| formula | symmetry | method | result |
|---|---|---|---|
| Ce2Ni5Cu5 | Amm2 | SevenNet-0 (machine-learned potential) | Voigt–Reuss–Hill shear modulus 39.07 GPa; Young's modulus (Voigt–Reuss–Hill average) 106.5 GPa; Γ-point frequency of the computational cell's topmost phonon branch 293.1 cm⁻¹ |
| ordered SrTe0.5Se0.5 | P4/mmm | WC | Voigt–Reuss–Hill shear modulus 24.86 GPa; Young's modulus (Voigt–Reuss–Hill average) 61.81 GPa; ν_VRH 0.243; polycrystalline longitudinal sound velocity 3.911 km/s; transverse elastic wave velocity in the polycrystal 2.279 km/s; Debye temperature derived from elastic moduli 234.4 K |
| In3Al3Sb2PAs3 | P31m | PET-OMat-S+D3(BJ) (machine-learned potential) | Voigt–Reuss–Hill shear modulus 27.82 GPa; Young's modulus (Voigt–Reuss–Hill average) 72.04 GPa; Γ-point frequency of the computational cell's topmost phonon branch 401.1 cm⁻¹; energy relative to the composition-weighted average of InAlPAs and InAlSbAs in their P3m1 forms -12.20 meV/atom; ν_VRH 0.295; Vickers hardness predicted by an empirical model 4.201 GPa |
| ordered Al0.75Ga0.25Sb | P-43m | GGA-PBEsol | Voigt–Reuss–Hill shear modulus 29.29 GPa; Young's modulus (Voigt–Reuss–Hill average) 74.30 GPa; energy relative to the composition-weighted average of GaSb and AlSb in their F-43m forms 3.158 meV/atom; ν_VRH 0.268; Vickers hardness predicted by an empirical model 4.423 GPa; polycrystalline longitudinal sound velocity 4.513 km/s |
| ordered Sn0.5Si0.5O2 | Cmmm | GGA-PBE | Voigt–Reuss–Hill shear modulus 121.5 GPa; Young's modulus (Voigt–Reuss–Hill average) 308.2 GPa |
| Ti4NbN5 | Immm | PET-OMat-S (machine-learned potential) | Voigt–Reuss–Hill shear modulus 145.3 GPa; Young's modulus (Voigt–Reuss–Hill average) 371.1 GPa; ν_VRH 0.277; polycrystalline longitudinal sound velocity 8.908 km/s; transverse elastic wave velocity in the polycrystal 4.949 km/s; Debye temperature derived from elastic moduli 763.7 K |
| MnZnOTe | P3m1 | SevenNet-l3i5 (machine-learned potential) | Voigt–Reuss–Hill shear modulus 14.09 GPa; Young's modulus (Voigt–Reuss–Hill average) 38.55 GPa; elastic modulus C11 72.53 GPa; elastic modulus C12 43.33 GPa; elastic modulus C13 33.36 GPa; elastic modulus C33 73.29 GPa |
| Ga6N5P | Cm | PET-OMat-S (machine-learned potential) | Voigt–Reuss–Hill shear modulus 80.82 GPa; Young's modulus (Voigt–Reuss–Hill average) 202.6 GPa; ν_VRH 0.254; Vickers hardness predicted by an empirical model 12.20 GPa |
| Ir2PdCuB2 | Cc | PET-MAD-S 1.6 (machine-learned potential) | Voigt–Reuss–Hill shear modulus 78.18 GPa; Young's modulus (Voigt–Reuss–Hill average) 209.7 GPa |
| Hf2ZrTiS8 | C2/m | MACE-MPA-0+D3(BJ) (machine-learned potential) | Voigt–Reuss–Hill shear modulus 26.27 GPa; Young's modulus (Voigt–Reuss–Hill average) 66.18 GPa |
| Ga2AlAs2Sb | P3m1 | PET-MAD-S 1.6 (machine-learned potential) | Voigt–Reuss–Hill shear modulus 36.79 GPa; Young's modulus (Voigt–Reuss–Hill average) 91.78 GPa; elastic modulus C11 114.4 GPa; elastic modulus C12 36.01 GPa; elastic modulus C13 29.56 GPa; elastic modulus C33 126.2 GPa |
| zinc-blende AlP | - | SevenNet-0 (machine-learned potential) | Voigt–Reuss–Hill shear modulus 30.67 GPa; Young's modulus (Voigt–Reuss–Hill average) 82.25 GPa; elastic modulus C11 114.3 GPa; elastic modulus C12 71.95 GPa; elastic modulus C44 39.35 GPa; ν_VRH 0.341 |
| Cu2InAlO4 | P2/m | DFT-LDA | Voigt–Reuss–Hill shear modulus 57.86 GPa; Young's modulus (Voigt–Reuss–Hill average) 155.9 GPa; ν_VRH 0.348 |
| MoSeTe | P6_3mc | PET-OMAD-S+D3(BJ) (machine-learned potential) | Voigt–Reuss–Hill shear modulus 47.17 GPa; Young's modulus (Voigt–Reuss–Hill average) 119.3 GPa; elastic modulus C11 181.8 GPa; elastic modulus C12 45.54 GPa; elastic modulus C13 41.19 GPa; elastic modulus C33 145.7 GPa |
| Ca2SiCO6 | R32 | PBEsol+D3 | Voigt–Reuss–Hill shear modulus 30.14 GPa; Young's modulus (Voigt–Reuss–Hill average) 80.25 GPa; Γ-point frequency of the computational cell's topmost phonon branch 1394 cm⁻¹; energy relative to the composition-weighted average of CaCO3 and CaSiO3 in their R-3c forms 28.72 meV/atom; ν_VRH 0.331; polycrystalline longitudinal sound velocity 6.508 km/s |
| BiSbTe3 | P2/m | PET-OMat-S+D3(BJ) (machine-learned potential) | Voigt–Reuss–Hill shear modulus 16.43 GPa; Young's modulus (Voigt–Reuss–Hill average) 42.78 GPa; ν_VRH 0.302 |